Calculated properties

thermal ALD of Al3Sc on Al/Sc-terminated Al3Sc(111) from Sc(Me-amd)Cp2, then Al(CH3CH(CH2)CH3)3, doses: 10 Pa for 2 s then 100 Pa for 10 s, with 5 s purges, Me-amd: N,N'-dimethylacetamidinate by a mean-field microkinetic model on optB88-vdW//rev-vdW-DF2 (worse than guessing on published processes) (remark: this model missed its lab check; the model has no sink for the precursor's carbon, so any that stays limits growth; no growth of Al3Sc, with solid C favoured; that may be false, as this functional puts deposition too far uphill; the co-reactant alone keeps depositing its own metal) -> net number of Al atoms deposited per unit area per cycle at 400 °C 0.00 atoms/nm², net number of Sc atoms deposited per unit area per cycle at 400 °C 0.00 atoms/nm²
CoAl growth by thermal ALD from cobalt acetylacetonate, Co(acac)3, and then AlH(CH3)2 on CoAl(110) with Al/Co termination, doses: 10 Pa for 2 s then 100 Pa for 10 s, with 5 s purges, acac: acetylacetonate by a mean-field microkinetic model on r²SCAN+rVV10//rev-vdW-DF2 (worse than guessing on published processes) (remark: this model missed its lab check; the model has no sink for the precursor's carbon, so any that stays limits growth; the slab's lower magnetic state isn't used; no growth of CoAl, with solid C favoured; that may be false, as this functional puts deposition too far uphill; the co-reactant alone keeps depositing its own metal; not yet steady) -> net number of Al atoms deposited per unit area per cycle at 200 °C 0.28 atoms/nm², net number of Co atoms deposited per unit area per cycle at 200 °C 0.00 atoms/nm²
thermal ALD of Al3Ta on Al-terminated Al3Ta(110) from Ta((CH3)3CN)(N(CH3)2)3, then AlI3, then H2, doses: 10 Pa for 2 s then 100 Pa for 10 s then 100 Pa for 10 s, with 5 s purges by a mean-field microkinetic model on r²SCAN+rVV10//rev-vdW-DF2 (worse than guessing on published processes) (remark: this model missed its lab check; growth from the precursor alone may be false; the model has no sink for the precursor's carbon, so any that stays limits growth; some by-products' volatility is assumed; saturation is unsure, as dense layers rebuild the surface; no growth of Al3Ta, with solid AlN favoured; that may be false, as this functional puts deposition too far uphill; not yet steady) -> net number of Al atoms deposited per unit area per cycle at 300 °C -0.030 atoms/nm², net number of Ta atoms deposited per unit area per cycle at 300 °C 0.014 atoms/nm²
thermal ALD of RuAl on Al-terminated RuAl(100) from Ru(C6H6)(chd), then AlCl3, then H2, doses: 10 Pa for 2 s then 100 Pa for 10 s then 100 Pa for 10 s, with 5 s purges, chd: 1,3-cyclohexadiene by a mean-field microkinetic model on rev-vdW-DF2 (worse than guessing on published processes) (remark: this model missed its lab check; growth from the precursor alone may be false; the model has no sink for the precursor's carbon, so any that stays limits growth; no growth of RuAl; that may be false, as this functional puts deposition too far uphill) -> net number of Al atoms deposited per unit area per cycle at 100 °C 0.00 atoms/nm², net number of Ru atoms deposited per unit area per cycle at 100 °C 0.00 atoms/nm², net number of Al atoms deposited per unit area per cycle at 200 °C 0.00 atoms/nm², net number of Ru atoms deposited per unit area per cycle at 200 °C 0.00 atoms/nm²